Computed values

MnCN<sub>2</sub> [P6<sub>3</sub>/mmc, No. 194] by r2SCAN -> theoretical density 3.48 g/cc, E<sub>hull</sub> (compound itself excluded from the hull) -12 meV atom⁻¹, cohesive energy 5.41 eV per atom
Ag<sub>2</sub>BaSiS<sub>4</sub> [I-42m, No. 121] by r2SCAN -> theoretical density 4.58 g/cc, E<sub>hull</sub> (compound itself excluded from the hull) -26 meV atom⁻¹, cohesive energy 4.10 eV per atom
Ce2AuP2O [P-1] by r2SCAN -> theoretical density 7.51 g/cc, E<sub>hull</sub> (compound itself excluded from the hull) -31 meV atom⁻¹, cohesive energy 5.39 eV per atom
Na2SnGeI3Br3 [R3], no spin by r2SCAN+rVV10 -> theoretical density 4.20 g/cc, cohesive energy 2.80 eV per atom
YCa<sub>2</sub>C<sub>6</sub> [C2/m, No. 12] by r2SCAN -> theoretical density 2.92 g/cc, E<sub>hull</sub> (compound itself excluded from the hull) 77 meV atom⁻¹, cohesive energy 6.21 eV per atom, DOS at E<sub>F</sub> 0.10 per eV per atom
WMgCaBaN<sub>4</sub> [I-4, No. 82] by r2SCAN -> theoretical density 5.78 g/cc, E<sub>hull</sub> (compound itself excluded from the hull) 64 meV atom⁻¹, cohesive energy 5.23 eV per atom
SrPbLa2Ni2Ru2O12 [P1] by r2SCAN -> theoretical density 7.40 g/cc, E<sub>hull</sub> (compound itself excluded from the hull) 6 meV atom⁻¹, cohesive energy 5.51 eV per atom
Mo<sub>3</sub>NaO<sub>8</sub> [Amm2, No. 38] by r2SCAN -> theoretical density 4.89 g/cc, E<sub>hull</sub> (compound itself excluded from the hull) 55 meV atom⁻¹, cohesive energy 5.49 eV per atom, DOS at E<sub>F</sub> 0.24 per eV per atom
BaHf2Sn4 [I4/mmm] by r2SCAN -> theoretical density 8.86 g/cc, cohesive energy 4.25 eV per atom, DOS at E<sub>F</sub> 0.698 per eV per atom
Nb3C4 [Pm-3m] by r2SCAN -> theoretical density 6.31 g/cc, E<sub>hull</sub> (compound itself excluded from the hull) 661 meV atom⁻¹, cohesive energy 7.00 eV per atom, DOS at E<sub>F</sub> 0.55 per eV per atom
BeInCl2 [P-4m2] by r2SCAN -> theoretical density 3.31 g/cc, E<sub>hull</sub> (compound itself excluded from the hull) 101 meV atom⁻¹, cohesive energy 3.34 eV per atom, DOS at E<sub>F</sub> 0.17 per eV per atom
GaNi<sub>3</sub>TeSe [P6<sub>3</sub>mc, No. 186] by r2SCAN -> theoretical density 7.10 g/cc, E<sub>hull</sub> (compound itself excluded from the hull) 71 meV atom⁻¹, cohesive energy 3.90 eV per atom, DOS at E<sub>F</sub> 0.69 per eV per atom
Cs2In2O3 [R32] by r2SCAN+rVV10 -> theoretical density 5.93 g/cc, E<sub>hull</sub> (compound itself excluded from the hull) -6 meV atom⁻¹, cohesive energy 3.77 eV per atom
TcWSiP [Pmm2, No. 25] by r2SCAN -> theoretical density 9.89 g/cc, E<sub>hull</sub> (compound itself excluded from the hull) 64 meV atom⁻¹, cohesive energy 5.99 eV per atom, DOS at E<sub>F</sub> 0.34 per eV per atom
Al<sub>3</sub>Zn<sub>2</sub>MgSb<sub>3</sub>Te<sub>3</sub> [Pmn2<sub>1</sub>, No. 31] by r2SCAN -> theoretical density 4.56 g/cc, cohesive energy 2.96 eV per atom
ZrLiTe<sub>2</sub> [P-3m1, No. 164] by r2SCAN+D4 -> theoretical density 5.91 g/cc, E<sub>hull</sub> (compound itself excluded from the hull) 5 meV atom⁻¹, DOS at E<sub>F</sub> 0.49 per eV per atom
CuLuO<sub>2</sub> [R-3m, No. 166] by r2SCAN -> theoretical density 7.76 g/cc, E<sub>hull</sub> (compound itself excluded from the hull) 31 meV atom⁻¹, cohesive energy 6.05 eV per atom
V<sub>3</sub>Nb<sub>3</sub>O<sub>8</sub> [P2<sub>1</sub>/m, No. 11] by r2SCAN+U -> theoretical density 5.93 g/cc
NaScTi15O32 [Pm] by B3LYP -> theoretical density 3.68 g/cc, E<sub>hull</sub> (compound itself excluded from the hull) 9 meV atom⁻¹
MgSi<sub>2</sub>C<sub>2</sub> [P-6m2, No. 187] by r2SCAN -> theoretical density 3.05 g/cc, E<sub>hull</sub> (compound itself excluded from the hull) 166 meV atom⁻¹, cohesive energy 5.33 eV per atom
HgAgPd<sub>2</sub> [I4/mmm, No. 139] by PBEsol -> theoretical density 13.36 g/cc, E<sub>hull</sub> (compound itself excluded from the hull) -12 meV atom⁻¹, DOS at E<sub>F</sub> 0.24 per eV per atom
MgBa<sub>2</sub>P<sub>2</sub> [Pnma, No. 62] by r2SCAN -> theoretical density 3.85 g/cc, E<sub>hull</sub> (compound itself excluded from the hull) 84 meV atom⁻¹, cohesive energy 3.64 eV per atom
Cu2Ge [P-62m] by r2SCAN -> theoretical density 7.98 g/cc, E<sub>hull</sub> (compound itself excluded from the hull) 197 meV atom⁻¹, cohesive energy 3.69 eV per atom, DOS at E<sub>F</sub> 0.33 per eV per atom
ZnAg<sub>3</sub>Pd<sub>2</sub> [P4/mmm, No. 123] by r2SCAN -> theoretical density 10.56 g/cc, E<sub>hull</sub> (compound itself excluded from the hull) -2 meV atom⁻¹, cohesive energy 3.30 eV per atom, DOS at E<sub>F</sub> 0.23 per eV per atom